compound	case	theory	remark	average bond length in cation layer 1 from the positive polar surface [angstrom]	average bond length in cation layer 2 from the positive polar surface [angstrom]	average bond length in cation layer 3 from the positive polar surface [angstrom]	average bond length in cation layer 4 from the positive polar surface [angstrom]	average bond length in cation layer 5 from the positive polar surface [angstrom]
freestanding (111)-oriented HfO2 thin film 5 cation layers thick, cut from the ferroelectric orthorhombic Pca2_1 phase	c as the polar axis, O exchanged for F on the negative surface and F⁻ adsorbed on the positive surface, 1 of each per 1×2 cell of area 90 Å²	r2SCAN+rVV10	not checked against measurements	2.106	2.127	2.129	2.128	2.107